Computed values

According to r2SCAN-L, trigonal HfV2Rh9 (space group P-3m1) (under biaxial strain of +0.8% in the (0001) plane) has a density of states within about 0.4 eV of the Fermi energy of 0.757 states/eV per atom.
At the r2SCAN+SOC level, tetragonal YPt3P (space group P4mm) shows a density of states within about 0.4 eV of the Fermi energy of 0.458 states/eV per atom.
According to DFT-LDA, Sc8In (space group I4/mmm) has a density of states within about 0.4 eV of the Fermi energy of 1.736 states/eV per atom.
At the r²SCAN level, trigonal Nb5VC6 (space group P-3m1) shows a density of states within about 0.4 eV of the Fermi energy of 0.392 states/eV per atom.
According to optPBE-vdW, orthorhombic Ti6W3NiPd2 (space group Immm) has a density of states within about 0.4 eV of the Fermi energy of 0.649 states/eV per atom.
At the r²SCAN level, tetragonal ordered TaGe0.25Si1.75 (space group P4mm) shows a density of states within about 0.4 eV of the Fermi energy of 0.264 states/eV per atom.
According to DFT-LDA, orthorhombic Y6Zn3AlGa2 (space group Immm) (uniaxially strained by +3.6% along [001]) has a density of states within about 0.4 eV of the Fermi energy of 0.678 states/eV per atom.
At the HSE level, cubic Mo6AlGe (space group Pm-3) shows a density of states within about 0.4 eV of the Fermi energy of 0.405 states/eV per atom.
According to HSE12s, triclinic Ti2Ta2Cr (space group P-1) has a density of states within about 0.4 eV of the Fermi energy of 0.865 states/eV per atom.
At the N12 level, rhombohedral TaIrRhAl (space group R3m) shows a density of states within about 0.4 eV of the Fermi energy of 0.895 states/eV per atom.
At the rVV10 level, tetragonal TaNb6VSe4 (space group I4mm) shows a density of states within about 0.4 eV of the Fermi energy of 0.643 states/eV per atom, an isotropic shear modulus μ (Hill approximation) of 41.11 GPa, a polycrystalline Young's modulus (Hill) of 104.4 GPa, a highest Γ-point phonon frequency of the simulation cell of 263.3 cm-1, an energy of mixing ΔE_mix (reference states: TaNb3Se2 and Nb3VSe2, both in space group P4mm) of 8.234 meV atom⁻¹ and a Poisson's ratio from the Hill-averaged bulk and shear moduli of 0.270.
According to DFT-LDA, SrAuZn2Si (space group Fmm2) has a density of states within about 0.4 eV of the Fermi energy of 0.315 states/eV per atom and an energy of mixing ΔE_mix (reference states: SrAuZn3 and SrAuSi3, both in space group I4mm) of -78.50 meV atom⁻¹.
At the HSE level, W3Mo6MnCr2 (space group Imm2) shows a density of states within about 0.4 eV of the Fermi energy of 0.407 states/eV per atom and an energy of mixing ΔE_mix (reference states: WMo2Cr and WMo2Mn, both in space group F-43m) of -8.442 meV atom⁻¹.
According to GGA-PBEsol, Sc2GaS (space group C2/m) has a density of states within about 0.4 eV of the Fermi energy of 0.423 states/eV per atom and a highest Γ-point phonon frequency of the simulation cell of 352.4 cm-1.
According to revTPSS, LaScGa2 (space group Cmmm) has a density of states within about 0.4 eV of the Fermi energy of 0.636 states/eV per atom.
According to r²SCAN, orthorhombic Ba5CaSr3Mg3 (space group Cmm2) has a density of states within about 0.4 eV of the Fermi energy of 1.152 states/eV per atom, a highest Γ-point phonon frequency of the simulation cell of 166.1 cm-1 and an energy of mixing ΔE_mix (reference states: Ba2SrMg and Ca2SrMg, both in space group P4/mmm) of 7.268 meV atom⁻¹.
At the optB86b-vdW level, monoclinic Mg2Au2Al (space group C2/m) shows a density of states within about 0.4 eV of the Fermi energy of 0.296 states/eV per atom.
At the r2SCAN+SOC level, Pd2AgZn (space group P-1) shows a density of states within about 0.4 eV of the Fermi energy of 0.406 states/eV per atom.
According to r2SCAN+rVV10, orthorhombic WFe4 (space group Fmmm) has a density of states within about 0.4 eV of the Fermi energy of 0.633 states/eV per atom, an electron spin polarization in an energy window around EF of 3.15 % and a largest atomic spin magnetic moment of 2.766 μ_B.
According to WC, ZrZn5 (space group P2/m) has a density of states within about 0.4 eV of the Fermi energy of 0.395 states/eV per atom.
At the WC level, orthorhombic La2CoNi5Cu4 (space group Cmmm) shows a density of states within about 0.4 eV of the Fermi energy of 0.820 states/eV per atom, an electron spin polarization in an energy window around EF of -30.31 % and a largest atomic spin magnetic moment of 1.237 μ_B.
At the vdW-DF3-opt2 level, orthorhombic V3Cr2W7 (space group Immm) shows a density of states within about 0.4 eV of the Fermi energy of 0.525 states/eV per atom.
At the DFT-LDA level, YMnRuGe2 (space group F222) shows a density of states within about 0.4 eV of the Fermi energy of 0.538 states/eV per atom, an electron spin polarization in an energy window around EF of -9.88 % and a largest atomic spin magnetic moment of 2.618 μ_B.
According to HSE, orthorhombic Sr2NiAgSi6 (space group Amm2) has a density of states within about 0.4 eV of the Fermi energy of 0.257 states/eV per atom, an isotropic shear modulus μ (Hill approximation) of 47.07 GPa, a polycrystalline Young's modulus (Hill) of 118.8 GPa, a highest Γ-point phonon frequency of the simulation cell of 372.7 cm-1, an energy of mixing ΔE_mix (reference states: SrAgSi3 and SrNiSi3, both in space group I4mm) of -7.471 meV atom⁻¹ and a Poisson's ratio from the Hill-averaged bulk and shear moduli of 0.262.
According to r2SCAN+D3(BJ), monoclinic ordered TiTe2.5S0.5 (space group Pm) has a density of states within about 0.4 eV of the Fermi energy of 0.277 states/eV per atom, a highest Γ-point phonon frequency of the simulation cell of 354.5 cm-1 and an energy of mixing ΔE_mix (reference states: TiS3 and TiTe3, both in space group P21/m) of 23.36 meV atom⁻¹.
At the OFR2 level, monoclinic Mg2Pd2Al (space group C2/m) shows a density of states within about 0.4 eV of the Fermi energy of 0.354 states/eV per atom.
According to AM05, BaSrRu4P4 (space group Cmmm) has a density of states within about 0.4 eV of the Fermi energy of 0.360 states/eV per atom.
At the PBEsol+D3(BJ) level, Cu2GaBO4 (space group I-4) shows a density of states within about 0.4 eV of the Fermi energy of 0.659 states/eV per atom.
According to AM05, orthorhombic Fe6Sn3Si2Ge (space group Immm) has a density of states within about 0.4 eV of the Fermi energy of 0.756 states/eV per atom and an energy of mixing ΔE_mix (reference states: Fe2SnGe and Fe2SnSi, both in space group Fm-3m) of 4.723 meV atom⁻¹.
At the HISS level, orthorhombic MgScTiCSn (space group Pmmm) shows a density of states within about 0.4 eV of the Fermi energy of 0.369 states/eV per atom, a highest Γ-point phonon frequency of the simulation cell of 617.8 cm-1 and an energy of mixing ΔE_mix (reference states: MgSc2CSn and MgTi2CSn, both in space group P4/mmm) of 40.31 meV atom⁻¹.
According to GGA-PBEsol, Be2SnPbPAs3 (space group P1) has a density of states within about 0.4 eV of the Fermi energy of 0.064 states/eV per atom and an energy of mixing ΔE_mix (reference states: Be2Sn2PAs3 and Be2Pb2PAs3, both in space group C2) of 1.175 meV atom⁻¹.
At the r2SCAN+SOC level, orthorhombic W3Zn2CdMg6 (space group Fmmm) shows a density of states within about 0.4 eV of the Fermi energy of 0.762 states/eV per atom.